DFT results

the reaction AlH2(CH3)* → AlH2* + CH3* on Al-terminated D023-ZrAl3(110) / harmonic transition-state theory on optB88-vdW//rev-vdW-DF2 (remark: the same calculation in rev-vdW-DF2 missed its lab check on barriers) / decadic logarithm of the forward rate coefficient in s⁻¹ at 200 °C: 7.1 / decadic logarithm of the forward rate coefficient in s⁻¹ at 300 °C: 8.1 / decadic logarithm of the forward rate coefficient in s⁻¹ at 400 °C: 8.8 / base-10 logarithm of the per-site reverse rate constant in s⁻¹ at 300 °C and unit coverages: 11.9 / log10 γ at 300 °C, γ = reaction probability per gas-surface collision: 0.0
monoclinic ZrO₂ (P2₁/c), calcium–titanium defect pair (Ca_Zr–Ti_Zr), charge -1, spin 1/2, about C1 symmetry, nucleus: Zr with 7 O at 1.99 to 2.35 Å, 2.19 Å from the atom with the most spin / r2SCAN on HSE06 geometries (remark: this charge is never the stable one; the isotropic part is numerically unsure by about 3 MHz; the isotropic part lacks core polarization; in a test radical the isotropic part was over 25% off the all-electron value) / ⁹¹Zr isotropic hyperfine coupling constant: 10.9 MHz
interstitial H in amorphous In-Ga-Mg oxide (In:Ga:Mg = 1:1:1), 154-atom sample no. 6, Fermi level at the conduction band minimum, against ½H2 / DD-PBE0 (remark: a learned potential made the glass; not checked against measurements; includes a lasting rearrangement of the glass) / formation energy of a hydroxyl with two nearby trapped electrons at the most stable site in charge state -1: -1.27 eV
amorphous GaZnO_x (Ga/Zn = 2/1), Zn atom (bonded to 4 O; 1.69 Å from the defect) at an O vacancy (charge +2; the missing O was bonded to 2 Ga and 1 Zn; nearest metals Zn at 1.7 Å, Ga at 2.2 Å, Ga at 2.6 Å, Ga at 3.1 Å and Zn at 3.1 Å) / r2SCAN (remark: not checked against measurements; a learned potential made the glass; includes a lasting rearrangement of the glass; without the cell's charged background, about 0.2 eV higher per unit of positive charge; with the core hole its sign may differ) / initial-state contribution to the Zn 1s binding energy shift from the average over Zn atoms in the defect-free film: 0.07 eV / Zn 1s binding energy shift in the initial-state approximation, relative to the same atom without the defect: -0.07 eV
bare Cu(111), Al atom (bonded to 3 O, and to Cu of the surface) of intact adsorbed Al(OMe)3, coverage 1.14 per nm² / PBEsol ΔSCF on r2SCAN+rVV10 geometries (remark: not checked against measurements) / core-level Al 2p3/2 binding-energy shift (relative to Al bonded to 3 O in gaseous Al(OMe)3, after adding the adsorbate-free surface's work function): -2.33 eV
Si(110) surface with each outermost Si atom capped by one H atom, O atom (in C5H3F6O2; bonded to H and C; donating an H bond to O) of reacted hexafluoroacetylacetone (enol) (turned into C5H3F6O2 (with H from the slab, on Si)), coverage 0.80 per nm² / r2SCAN ΔSCF on r2SCAN+rVV10 geometries (remark: not checked against measurements; other products may be lower) / O 1s XPS binding-energy shift w.r.t. O bonded to H and C in gas-phase 1,1,1,5,5,5-hexafluoro-2,4-pentanedione (Hhfac): -2.02 eV / initial-state part of the O 1s shift (relative to O bonded to H and C in gaseous Hhfac): -0.86 eV / final-state (screening) part of the O 1s shift (relative to O bonded to H and C in gaseous Hhfac): -1.16 eV
amorphous Ga2O3, O atom (bonded to 3 Ga; 2.68 Å from the defect) (the higher in coupling of 2 such) at an O vacancy with one H 2.5 Å away (charge -1; as H on metal; the missing O was bonded to 3 Ga; the metals nearest to the vacant site are Ga at 1.1 Å, Ga at 1.6 Å, Ga at 2.5 Å, Ga at 3.1 Å and Ga at 3.4 Å) / HSE06 on r2SCAN geometries (remark: such values missed their lab check; a learned potential made the glass; metals trap two of the electrons) / C_Q (e²qQ/h) of ¹⁷O: 5.44 MHz
amorphous In-Ga-Zn-O (In:Ga:Zn = 2:1:2), In atom (bonded to 5 O; 2.52 Å from the defect) at an O vacancy with one H 3.2 Å away (charge -1; as H on metal; the missing O was bonded to 1 In, 1 Ga and 2 Zn; the metals nearest to the vacant site are Ga at 1.5 Å, In at 1.9 Å, Zn at 2.2 Å, In at 3.0 Å and In at 3.6 Å) / r2SCAN (remark: not checked against measurements; a learned potential made the glass; metals trap two of the electrons, and in HSE06 such forms are almost never as stable as charge +1; without the cell's charged background, about 0.2 eV higher per unit of positive charge; with the core hole its sign may differ) / initial-state contribution to the In 1s binding energy shift from the average over In atoms in the defect-free film: 0.29 eV / In 1s binding energy shift in the initial-state approximation, relative to the same atom without the defect: 0.08 eV